Simulation summary

Task: estimate the r2SCAN+rVV10 result for Cr_Ge in orthorhombic CuGeO3 (Pmma) (1-in-6 replacement) (remark: not the ground state; doubtful: two programs disagree under rVV10).
Answer: total magnetic moment per cell 8 μB

Q: What does GGA-PBEsol give for S_O (site 5 of 5) in triclinic H2CuSeO5 (P-1) (1-in-20 replacement)?
A: The total magnetic moment per cell is 4 μB and the largest local spin magnetic moment μ_spin is 0.649 μB.

Q: What does r²SCAN give for a neutral Ta vacancy in a sheet of NaTaOCl4 (28-atom cell)?
A: The total magnetic moment per cell is 1 μB and the largest local spin magnetic moment μ_spin is 0.284 μB.

Task: estimate the GGA-PBEsol result for V_Se (q = 0) (site 2 of 2) in trigonal Hf5S8Se2 (P3m1) (45-atom simulation cell) (remark: doubtful: the moment doesn't fit the electron count, so bands are partly filled on this k-mesh).
Answer: total magnetic moment per cell 1.238 μB and largest local spin magnetic moment μ_spin 0.397 μB

Q: What does r²SCAN give for Au_Mg in CaIrO3-type MgGeO3 (1-in-6 replacement)?
A: The total magnetic moment per cell is 1 μB and the largest local spin magnetic moment μ_spin is 0.526 μB.

Task: estimate the GGA-PBEsol result for O substituting for N (site 3 of 3) in B3N2P (C222) (1 in 8).
Answer: total magnetic moment per cell 1 μB and largest local spin magnetic moment μ_spin 0.116 μB

Task: estimate the r²SCAN result for Ge substituting for Ga in HfCoNiGa (F-43m) (1 in 8) (remark: doubtful).
Answer: total magnetic moment per cell 16.42 μB

Task: estimate the optB86b-vdW result for Ta_i (q = 0) in tetragonal TaNaN2 (I-42d) (32-atom simulation cell) (remark: doubtful: the moment doesn't fit the electron count, so bands are partly filled on this k-mesh).
Answer: total magnetic moment per cell 0.629 μB and largest local spin magnetic moment μ_spin 0.108 μB

Task: estimate the optPBE-vdW result for Cs_i (q = 0) in trigonal CdYCsBr6 (P312) (27-atom simulation cell).
Answer: total magnetic moment per cell 0.999 μB and largest local spin magnetic moment μ_spin 0.320 μB

Q: What does HSE give for V_Ga (q = 0) (site 3 of 5) in monoclinic AlGa5InSb7 (Cm) (42-atom simulation cell) (remark: doubtful)?
A: The total magnetic moment per cell is 0.000 μB and the largest local spin magnetic moment μ_spin is 0.001 μB.

Q: What does r²SCAN give for a neutral K vacancy in K2NaTiOF5 (I4mm) (30-atom cell)?
A: The total magnetic moment per cell is 1 μB and the largest local spin magnetic moment μ_spin is 0.831 μB.

Task: estimate the r²SCAN result for Cl_O (site 3 of 4) in orthorhombic Ca2Na2C3O9 (Amm2) (2.78% Cl-doped).
Answer: total magnetic moment per cell 1 μB and largest local spin magnetic moment μ_spin 0.220 μB

Q: What does r2SCAN+D3(BJ)-ATM give for As_S (site 2 of 7) in monoclinic CdAg4Ge2S7 (Cc) (1-in-14 replacement)?
A: The total magnetic moment per cell is 1 μB and the largest local spin magnetic moment μ_spin is 0.283 μB.

Q: What does BEEF-vdW give for Ir_Fe in tetragonal Ga3Fe (P42/mnm) (1-in-8 replacement)?
A: The total magnetic moment per cell is 0.919 μB and the largest local spin magnetic moment μ_spin is 0.342 μB.

Q: What does r²SCAN give for N substituting for O (site 3 of 3) in MgLa2HfO6 (P21/c) (8.33% N)?
A: The total magnetic moment per cell is 1 μB and the largest local spin magnetic moment μ_spin is 0.693 μB.

Task: estimate the WC result for V_P (q = 0) (site 4 of 8) in trigonal Al7GaP8 (P3m1) (64-atom simulation cell) (remark: doubtful: the moment doesn't fit the electron count, so bands are partly filled on this k-mesh).
Answer: total magnetic moment per cell 0.556 μB and largest local spin magnetic moment μ_spin 0.035 μB

Q: What does r2SCAN+rVV10 give for Cl_O (site 3 of 3) in monoclinic TiZnLa2O6 (P21/c) (1-in-24 replacement)?
A: The total magnetic moment per cell is 1 μB and the largest local spin magnetic moment μ_spin is 0.596 μB.

Q: What does LDA+U give for Fe substituting for Ta in M'-YTaO4 (P2/c) (1 in 4)?
A: The total magnetic moment per cell is 3 μB and the largest local spin magnetic moment μ_spin is 2.631 μB.

Q: What does LDA give for Na_Ba (site 1 of 3) in trigonal Ta4Ba5O15 (P-3m1) (1-in-5 replacement) (remark: doubtful)?
A: The total magnetic moment per cell is 0.428 μB and the largest local spin magnetic moment μ_spin is 0.022 μB.

Task: estimate the HSE result for Li_Be in tetragonal BeP2 (P41212) (1-in-16 replacement) (remark: doubtful).
Answer: total magnetic moment per cell 0.000 μB and largest local spin magnetic moment μ_spin 0.000 μB

Q: What does r2SCAN+rVV10 give for Co substituting for V in B-V2O5 (C2/c) (1 in 8)?
A: The total magnetic moment per cell is 4 μB and the largest local spin magnetic moment μ_spin is 2.096 μB.

Task: estimate the r2SCAN+D3(BJ) result for Ba_K in monoclinic Ru2NaKO6 (C2/c) (1-in-4 replacement) (remark: not the ground state).
Answer: total magnetic moment per cell 7 μB and largest local spin magnetic moment μ_spin 0.491 μB

Q: What does mBEEF give for V_Ga (q = 0) (site 1 of 2) in orthorhombic Al3Ga2In3N8 (Cmm2) (32-atom simulation cell) (remark: doubtful: the cell, or its vacuum, may be too small for this result)?
A: The total magnetic moment per cell is 0.999 μB and the largest local spin magnetic moment μ_spin is 0.360 μB.

Task: estimate the r²SCAN result for Zn_Nb in tetragonal NbLaO4 (I41/a) (1-in-10 replacement).
Answer: total magnetic moment per cell 3 μB and largest local spin magnetic moment μ_spin 0.541 μB